{"formula": "HgSnS", "sg": "Cmcm", "case": "at 0.5 GPa", "xc": "r2SCAN+rVV10", "theoretical energy gap [eV]": 0.00}
{"formula": "AuGe4", "sg": "P3_121", "case": "on the lattice of IrGe4", "xc": "PBEsol", "theoretical energy gap [eV]": 0.00}
{"formula": "Fe2Pd", "sg": "P-3m1", "case": "on the lattice of Fe2Ni", "xc": "HSE12", "theoretical energy gap [eV]": 0.00}
{"formula": "PdIrNi2Ge2", "sg": "P-6m2", "xc": "HSE06", "theoretical energy gap [eV]": 0.00}
{"formula": "CsKTeSe", "sg": "P3m1", "case": "+2.4% uniaxial strain along [11-20]", "xc": "HSE06", "theoretical energy gap [eV]": 1.53}
{"formula": "BaPbTa2O6", "sg": "P4/mmm", "case": "+2% biaxial strain in the (001) plane, other dimensions held", "xc": "r2SCAN", "theoretical energy gap [eV]": 0.00}
{"formula": "NaBe4As3", "sg": "R-3m", "xc": "r2SCAN", "theoretical energy gap [eV]": 0.89}
{"formula": "ZnCrO2", "sg": "Cmmm", "xc": "HSE06", "theoretical energy gap [eV]": 1.78}